With PET-OMat-S+D3(BJ) (machine-learned potential), we obtain for Ti3SnN4Cl4 (Cmm2) a wavenumber of the lowest-lying optical phonon at the Brillouin zone centre (negative if imaginary) of 84.41 cm^-1.

With GFN1-xTB (tight binding), we obtain for hcp Ru (P63/mmc) a wavenumber of the lowest-lying optical phonon at the Brillouin zone centre (negative if imaginary) of 157.1 cm^-1.

With PET-OMAD-S+D3(BJ) (machine-learned potential), we obtain for SiO2 (Fd-3m) (+1% biaxial strain in the (111) plane, other dimensions held) a wavenumber of the lowest-lying optical phonon at the Brillouin zone centre (negative if imaginary) of -47.24 cm^-1.

With DFT-PBEsol, we obtain for rutile-type ZrO2 (-1% (001) biaxial strain) a wavenumber of the lowest-lying optical phonon at the Brillouin zone centre (negative if imaginary) of 93.76 cm^-1, an average ε∞ of 5.168, a long-wavelength index of refraction (isotropic average) of 2.273 and a refractive index difference ne − no of 0.137. As measured, unstrained ZrO2 (cubic, Fm-3m) has a refractive index of 2.1503 (at 643.847 nm, 298 K, yttria-stabilised cubic zirconia). As measured, unstrained ZrO2 (phase not stated) has an electronic permittivity of 4.8 (from refractive index squared) and a size of the birefringence of 0.07.

Calculations on YBaAs (I4/mmm) with SevenNet-l3i5 (machine-learned potential) yield a wavenumber of the lowest-lying optical phonon at the Brillouin zone centre (negative if imaginary) of -42.01 cm^-1.

Calculations on Ca2SnTiO6 (Amm2) with SevenNet-l3i5 (machine-learned potential) yield a wavenumber of the lowest-lying optical phonon at the Brillouin zone centre (negative if imaginary) of -36.83 cm^-1.

With DFT-PBEsol, we obtain for SnSiC2 (P-4m2) (-3% (110) biaxial strain) a wavenumber of the lowest-lying optical phonon at the Brillouin zone centre (negative if imaginary) of 233.5 cm^-1.

With SevenNet-0 (machine-learned potential), we obtain for TiHfPb2O6 (P4/mmm) a wavenumber of the lowest-lying optical phonon at the Brillouin zone centre (negative if imaginary) of -213.8 cm^-1.

With DFT-PBEsol, we obtain for a two-dimensional structure of WSSe (-0.75% in-plane biaxial strain) a wavenumber of the lowest-lying optical phonon at the Brillouin zone centre (negative if imaginary) of 203.1 cm^-1.

Calculations on trigonal Se (P3221) with r2SCAN+D3(BJ) yield a wavenumber of the lowest-lying optical phonon at the Brillouin zone centre (negative if imaginary) of 109.7 cm^-1.

With DFT-PBEsol, we obtain for TiNbCN (P4/mmm) a wavenumber of the lowest-lying optical phonon at the Brillouin zone centre (negative if imaginary) of 235.1 cm^-1.

Calculations on Pt6FeMn (P4/mmm) with PET-OMat-S (machine-learned potential) yield a wavenumber of the lowest-lying optical phonon at the Brillouin zone centre (negative if imaginary) of 75.71 cm^-1.

With DFT-PBEsol, we obtain for a two-dimensional structure of BiSbTe3 (+2% in-plane biaxial strain) a wavenumber of the lowest-lying optical phonon at the Brillouin zone centre (negative if imaginary) of 41.23 cm^-1.

Calculations on SnGeSi2O8 (Immm) (+4.5% shear, axes [001] and [100]) with DFT-PBEsol yield a wavenumber of the lowest-lying optical phonon at the Brillouin zone centre (negative if imaginary) of 131.8 cm^-1, an average ε∞ of 4.002 and a long-wavelength index of refraction (isotropic average) of 2.000.

Calculations on CrSe2 (P63/mmc) with rev-vdW-DF2 yield a wavenumber of the lowest-lying optical phonon at the Brillouin zone centre (negative if imaginary) of 26.56 cm^-1.

With DFT-PBE, we obtain for wurtzite BN ((0001) plane strained biaxially by -2.25%, remaining dimensions unchanged) a wavenumber of the lowest-lying optical phonon at the Brillouin zone centre (negative if imaginary) of 476.1 cm^-1.